DFT results

DFT-r2SCAN run on monoclinic Y₂PdSn₂ intermetallic [C2/m, no. 12], tin-119 Mössbauer spectra finished: mean isomer shift against CaSnO3 or SnO2 = 1.75 mm/s
DFT-r2SCAN run on trigonal Au2 C1 N1 Ti4 [P-3m1, no. 164] finished: states at the Fermi level = 0.51 per eV per atom
r2SCAN+rVV10 run on orthorhombic cesium silver uranium sulfide CsAgUS₃ [Cmcm, no. 63] finished: mean Bader basin volume (Cs) = 36.1 Å³, mean Bader basin volume (Ag) = 19.3 Å³, mean Bader basin volume (U) = 19.6 Å³, mean Bader basin volume (S) = 29.5 Å³
r2SCAN+rVV10 shifted to the HSE06 gap run on C9H13Cl3N2O [P-1] finished: refractive index at 589 nm (at 40° from b) = 1.52, refractive index at 589 nm (at 49° from a) = 1.76, refractive index at 589 nm (at 22° from c) = 1.89